Calculated properties

We ran r2SCAN on a Mo3Lu gate on a-ZrO2 (remark: a learned potential made the glass) and found that its metal work function after separation from the dielectric is 3.36 eV and its unrelaxed work of separation is 3.43 J m⁻².